As measured, unstrained SiC (6H, P63mc) has a band gap of 3.0 eV (300 K). moissanite-6H (carborundum) (+1.6% biaxial strain in the (0001) plane) was studied in GW (G₀W₀@HSE06), where its theoretical energy gap equals 3.07 eV.

When unstrained Cu2CdSnS4 (stannite, I-42m) is measured, the band gap is 1.29 eV (direct). stannite CCdTS (I-42m, tetragonal) (-1.2% uniaxial strain along [001]) was studied in PBE0, where its theoretical energy gap equals 1.84 eV.

magnesium hafnate (R3c, rhombohedral) was studied in r2SCAN meta-GGA, where its theoretical energy gap equals 5.91 eV.

Mg3ZnGe4O12 (C2) was studied in GW (G₀W₀@r²SCAN), where its theoretical energy gap equals 5.11 eV.

ScCuSSe (P3m1, trigonal) (on the lattice of LuCuSSe) was studied in HSE06 hybrid DFT, where its theoretical energy gap equals 1.90 eV.

ScGeTe3 (P-31m) (on the lattice of ScSiTe3) was studied in HSE06+D3(BJ), where its theoretical energy gap equals 0.64 eV.

K2Mg2Si2O7 (P-31m, trigonal) (at 3 GPa) was studied in HSE06 hybrid DFT, where its theoretical energy gap equals 7.24 eV.

TiPtSi (F-43m, cubic) (-0.5% biaxial strain in the (001) plane) was studied in HSE06 hybrid DFT, where its theoretical energy gap equals 1.59 eV.

When unstrained In0.5Ga0.25Al0.25P (alloy, F-43m) is measured, the band gap is 2.25 eV (disordered alloy, at direct-indirect crossover composition). Within GW (G₀W₀@HSE06), ordered In0.5Ga0.25Al0.25P (Cm, monoclinic) (-3.6% biaxial strain in the (100) plane, other dimensions held) is found to have a theoretical energy gap of 1.74 eV.

Within r²SCAN+D4, ordered AgAl0.5Ga0.5S2 (I-4, tetragonal) is found to have a theoretical energy gap of 2.04 eV.

Sb3S2 (R-3m, rhombohedral) was studied in HSE06 hybrid DFT, where its theoretical energy gap equals 0.00 eV.

Within HSE03, Nb5VAl2 (I4/mmm) is found to have a theoretical energy gap of 0.00 eV.

WRuAg2 (Cmcm, orthorhombic) (on the lattice of WRuIr2) was studied in PBEsol+DMFT, where its theoretical energy gap equals 0.00 eV.

MgGa2Te2Se2 (C2, monoclinic) was studied in HSE06 hybrid DFT, where its theoretical energy gap equals 2.35 eV.

Y3Ru2Au (P4/mmm, tetragonal) (+3% uniaxial strain along [100]) was studied in r2SCAN meta-GGA, where its theoretical energy gap equals 0.00 eV.

Ga2Al2N3P (Cm, monoclinic) was studied in SOGGA, where its theoretical energy gap equals 0.00 eV.